Calculated properties

wurtzite AlN (P63mc), O on N's site next to Si on Al's site, charge +1, spin 1/2, about Cs symmetry, nucleus: N with 1 Si at 1.78 Å and 3 Al at 1.91 to 1.95 Å, 1.78 Å from the atom with the most spin / PBEsol on HSE06 geometries (remark: this charge is never the stable one) / a_iso(¹⁴N): 28.2 MHz / dipolar hyperfine coupling T of ¹⁴N (A∥ = A_iso + 2T): 3.42 MHz / ¹⁴N nuclear quadrupole coupling constant: 0.92 MHz / net spin within the atom's Voronoi cell: 0.078 electrons